According to DFT (r2SCAN), a neutral Sc vacancy (site 3 of 3) in YSc3Cu4 (P4/mmm) (32-atom cell) has a mean outward shift of the defect site's first shell of neighbours of -0.122 Å and a largest shift of a host atom of 0.505 Å. According to hybrid DFT (HSE06), a neutral N vacancy (site 1 of 2) in K3CuC4N4 (R3c) (24-atom cell) has a mean outward shift of the defect site's first shell of neighbours of -0.174 Å and a largest shift of a host atom of 0.178 Å. At the DFT-PBEsol level, a neutral Si-on-Sn antisite defect (SiSn) (next to 4 Sn) in ordered Si₀.₅Sn₀.₅ (P2/m) (24 atoms per supercell) shows a mean outward shift of the defect site's first shell of neighbours of -0.153 Å and a largest shift of a host atom of 0.223 Å. According to hybrid DFT (HSE06), a neutral F vacancy (2-fold site) in CsPb2F5 (I4/mmm) (32-atom cell) has a mean outward shift of the defect site's first shell of neighbours of -0.220 Å and a largest shift of a host atom of 0.220 Å. According to DFT (r2SCAN), the neutral C vacancy (VC) (next to 6 Ti) in Ti₅TaAl₂C₄ (P3̄m1) (48 atoms per supercell) has a mean outward shift of the defect site's first shell of neighbours of 0.074 Å and a largest shift of a host atom of 0.077 Å. At the DFT (r2SCAN) level, the neutral O vacancy (VO) (site 6 of 6) in ScZn₃AlO₆ (R3m) (33 atoms per supercell) shows a mean outward shift of the defect site's first shell of neighbours of -0.071 Å and a largest shift of a host atom of 0.414 Å. At the DFT (r2SCAN) level, a neutral Ge-on-Pd antisite defect (GePd) (5-fold site) in La₂Pd₃Ge₅ (C2/c) (40 atoms per supercell) shows a mean outward shift of the defect site's first shell of neighbours of 0.090 Å and a largest shift of a host atom of 0.148 Å. According to DFT (r2SCAN), the neutral Cd vacancy (VCd) (site 1 of 2) in ordered Mg₀.₅Cd₀.₅S (R3m) (32 atoms per supercell) has a mean outward shift of the defect site's first shell of neighbours of 0.014 Å and a largest shift of a host atom of 0.046 Å. According to DFT (r2SCAN), the neutral Sc vacancy (VSc) (5-fold site) in Sc₇As₂Te₂ (Imm2) (33 atoms per supercell) has a mean outward shift of the defect site's first shell of neighbours of 0.018 Å and a largest shift of a host atom of 0.301 Å. According to DFT (r2SCAN), the neutral Ta vacancy (VTa) in TaMo₂ (P3̄m1) (36 atoms per supercell) has a mean outward shift of the defect site's first shell of neighbours of -0.048 Å and a largest shift of a host atom of 0.063 Å. According to DFT-PBEsol, a neutral Zr-on-vanadium antisite defect (Zr(V)) in ZrVSe₄ (P2₁) (24 atoms per supercell) has a mean outward shift of the defect site's first shell of neighbours of 0.113 Å and a largest shift of a host atom of 0.222 Å. At the DFT (r2SCAN) level, the neutral Te vacancy (VTe) (site 2 of 2) in Y₈CuTe₄Se₃ (R3̄m) (32 atoms per supercell) shows a mean outward shift of the defect site's first shell of neighbours of -0.101 Å and a largest shift of a host atom of 0.127 Å. At the DFT (r2SCAN) level, a neutral In-on-Sn antisite defect (InSn) in In₉Sn₂Bi (P4/mmm) (24 atoms per supercell) shows a mean outward shift of the defect site's first shell of neighbours of -0.010 Å. At the DFT (r2SCAN) level, a neutral Al vacancy (site 1 of 2) in InGa5Al2Sb8 (P1) (32-atom cell) shows a mean outward shift of the defect site's first shell of neighbours of -0.280 Å and a largest shift of a host atom of 0.488 Å. At the hybrid DFT (HSE06) level, the neutral Sc vacancy (VSc) in a sheet of ScInS₃ (20 atoms per supercell) (remark: doubtful: the cell, or its vacuum, may be too small for this result) shows a mean outward shift of the defect site's first shell of neighbours of 0.335 Å and a largest shift of a host atom of 1.110 Å. According to DFT (r2SCAN), the neutral Sr vacancy (VSr) in BaSr₂S₃ (P3̄m1) (24 atoms per supercell) has a mean outward shift of the defect site's first shell of neighbours of 0.146 Å and a largest shift of a host atom of 0.163 Å. At the DFT-PBEsol level, a neutral Ga vacancy (5-fold site) in CaIrGa3 (I4mm) (25-atom cell) shows a mean outward shift of the defect site's first shell of neighbours of -0.074 Å and a largest shift of a host atom of 0.213 Å. At the DFT-PBEsol level, the neutral Pt vacancy (VPt) (site 2 of 5) in MnPt₁₄Pd (P4/mmm) (32 atoms per supercell) shows a mean outward shift of the defect site's first shell of neighbours of -0.054 Å and a largest shift of a host atom of 0.063 Å. At the hybrid DFT (HSE06) level, a neutral N vacancy (site 2 of 3) in CsNiC3N3S3 (P21/c) (44-atom cell) shows a mean outward shift of the defect site's first shell of neighbours of -1.126 Å and a largest shift of a host atom of 1.272 Å. At the DFT (r2SCAN) level, a neutral Rh vacancy (11-fold site) in SrRh6SbAs3 (P-6m2) (33-atom cell) shows a mean outward shift of the defect site's first shell of neighbours of -0.026 Å and a largest shift of a host atom of 0.257 Å. According to DFT (r2SCAN), a neutral P-on-Mo antisite in VMoP2 (P-3m1) (36-atom cell) has a mean outward shift of the defect site's first shell of neighbours of 0.009 Å and a largest shift of a host atom of 0.104 Å. At the DFT (r2SCAN) level, the neutral In vacancy (VIn) (site 4 of 7) in ordered In₀.₈₇₅Ga₀.₁₂₅P₀.₈₇₅As₀.₁₂₅ (Pm) (32 atoms per supercell) shows a mean outward shift of the defect site's first shell of neighbours of -0.087 Å and a largest shift of a host atom of 0.401 Å. At the DFT (r2SCAN) level, the neutral Ca vacancy (VCa) in perovskite CsCaH₃ (Pm3̄m) (40 atoms per supercell) shows a mean outward shift of the defect site's first shell of neighbours of 0.103 Å and a largest shift of a host atom of 0.103 Å. According to DFT (r2SCAN), a neutral Zn-on-Pd antisite in LaPdZnGe2 (I-4m2) (25-atom cell) has a mean outward shift of the defect site's first shell of neighbours of -0.001 Å and a largest shift of a host atom of 0.062 Å.